Calculated properties

[transition-state theory on optB88-vdW//r2SCAN+rVV10] clean Ru(0001), reaction [C6H6N]* + RuCpEt(CO)2 → [C6H6N]Ru(C5H5)Et(CO)* + CO (RuCpEt(CO)2 = dicarbonyl(cyclopentadienyl)(ethyl)ruthenium) at a full inhibitor layer of aniline (bound by aniline → C6H6N* + ½ H2; 1.9 per nm²), 10 Pa gas pressure, 1.57 nm² cell (remark: not checked against measurements; with estimated vibrations): log10 of the forward rate constant from the adsorbed state (s⁻¹) at 250 °C = -7.1
[transition-state theory on optB88-vdW//r2SCAN+rVV10] amorphous Al2O3 surface with an OH density of 7.2 nm⁻², reaction Mo(CO)6 → Mo(CO)5* + CO at a full inhibitor layer of benzotriazole (bound by benzotriazole + OH* → C6H4N3* + H2O; 3.6 per nm²), 10 Pa gas pressure, 1.11 nm² cell (remark: not checked against measurements; from a constrained structure, not a true saddle; one patch of a glass that a learned potential made; the slab has a lower form; with estimated vibrations): log10 of the forward rate constant from the adsorbed state (s⁻¹) at 250 °C = -46.5
[transition-state theory on optB88-vdW//r2SCAN+rVV10] amorphous Si3N4 surface with 4.3 NH2 nm⁻² and 4.3 NH nm⁻², reaction [C6H4N3]* + Ru(tmm)(CO)3 → [C6H4N3]Ru(tmm)(CO)2* + CO (Ru(tmm)(CO)3 = tricarbonyl(trimethylenemethane)ruthenium) at a full inhibitor layer of benzotriazole (bound by benzotriazole + NH2* → C6H4N3* + NH3; 3.4 per nm²), 10 Pa gas pressure, 1.16 nm² cell (remark: not checked against measurements; from a constrained structure, not a true saddle; its edge-sharing tetrahedra may be unusually reactive; one patch of a glass that a learned potential made; the slab has a lower form; with estimated vibrations): log10 of the forward rate constant from the adsorbed state (s⁻¹) at 250 °C = -24.2
[transition-state theory on optB88-vdW//r2SCAN+rVV10] amorphous SiO2 surface with an OH density of 4.1 nm⁻², reaction MoF6 → MoF5* + F* at a full inhibitor layer of (dimethylamino)trimethylsilane (bound by SiMe3(NMe2) + H* → SiC3H9* + C2H7N; 2.8 per nm²), 10 Pa gas pressure, 1.45 nm² cell (remark: not checked against measurements; from a constrained structure, not a true saddle; includes a rearrangement of the surface; one patch of a glass that a learned potential made; the slab has a lower form; with estimated vibrations): log10 of the forward rate constant from the adsorbed state (s⁻¹) at 400 °C = 3.9
[transition-state theory on optB88-vdW//r2SCAN+rVV10] clean W(110), reaction [S]* + Hf(NMe2)4 → NMe2* + [S]Hf(NMe2)3* (Hf(NMe2)4 = tetrakis(dimethylamido)hafnium) at a full inhibitor layer of benzenethiol (bound by PhSH → C6H5* + S* + ½ H2; 2.0 per nm²), 10 Pa gas pressure, 1.48 nm² cell (remark: not checked against measurements; an unconfirmed saddle; with estimated vibrations): log10 of the forward rate constant from the adsorbed state (s⁻¹) at 250 °C = -8.1
[transition-state theory on optB88-vdW//r2SCAN+rVV10] amorphous HfO2 surface with an OH density of 6.7 nm⁻², reaction HCOOH → O2CH* + H* (by O-H scission), 10 Pa gas pressure, 1.19 nm² cell (remark: r2SCAN+rVV10 missed its lab check on sticking probabilities; one patch of a glass that a learned potential made; the saddle may be that of another motion; with estimated vibrations): log10 of the forward rate constant from the adsorbed state (s⁻¹) at 250 °C = 9.3
[transition-state theory on optB88-vdW//r2SCAN+rVV10] clean TiN(100), reaction EtSH → SH* + C2H5* (EtSH = ethanethiol), 10 Pa gas pressure, 1.16 nm² cell (remark: r2SCAN+rVV10 missed its lab check on sticking probabilities; a lower path may exist; with estimated vibrations): log10 of the forward rate constant from the adsorbed state (s⁻¹) at 250 °C = 4.5
[transition-state theory on optB88-vdW//r2SCAN+rVV10] clean Mo(110), reaction Mo(cht)(CO)3 → Mo(cht)(CO)2* + CO* (Mo(cht)(CO)3 = tricarbonyl(cycloheptatriene)molybdenum) at a full inhibitor layer of butylphosphonic acid (bound by BuPO3H2 → PC4H10O3* + ½ H2; 5.9 per nm²), less one molecule per cell,, 10 Pa gas pressure, 1.54 nm² cell (remark: not checked against measurements; from a constrained structure, not a true saddle; the inhibitors move aside, over an unknown barrier; the reference layer relaxed to a lower form; with estimated vibrations): log10 of the forward rate constant from the adsorbed state (s⁻¹) at 250 °C = -64.5
[transition-state theory on rev-vdW-DF2//r2SCAN+rVV10] clean Cu(111), reaction [C4H9S]* + Ru(EtCp)2 → EtCp* + [C4H9S]Ru(EtCp) (Ru(EtCp)2 = bis(ethylcyclopentadienyl)ruthenium) at a full inhibitor layer of butanethiol (bound by BuSH → C4H9S* + ½ H2; 6.1 per nm²), 10 Pa gas pressure, 1.48 nm² cell (remark: not checked against measurements; a surface atom is drawn up, over an unknown barrier; an inhibitor lifts off the surface, over an unknown barrier; from a constrained structure, not a true saddle; includes a rearrangement of the surface; the top may be a constrained point on the way into the layer; with estimated vibrations): log10 of the forward rate constant from the adsorbed state (s⁻¹) at 250 °C = -23.5